Compound; Symmetry; Theory; Result
NiPt6Ga2; C2/m, no. 12; r2SCAN meta-GGA; DOS at EF 0.59 per eV per atom
Sr2PdSn8; P4/mmm, no. 123; r2SCAN meta-GGA; "bare Drude plasma energy 4.05 eV; energy of the lowest-lying plasmon 12.88 eV; plasmonic figure of merit −ε′/ε″ at 633 nm 1.1; total solar absorptance of an opaque surface 22 %; luminous transmittance of a 10 nm thick film 19 %; hyperbolic spectral bandwidth Δ(ħω) 0.00 eV"
Ti2Mo6Al; C2/m; r2SCAN meta-GGA; mean atomic volume 15.6 Å^3/atom
Hf4C2BiAs; P-6m2, no. 187; r2SCAN meta-GGA; "distance between the nearest hafnium and carbon atoms 2.29 angstrom; distance between the nearest hafnium and arsenic atoms 2.72 angstrom; distance between the nearest hafnium and bismuth atoms 3.12 angstrom"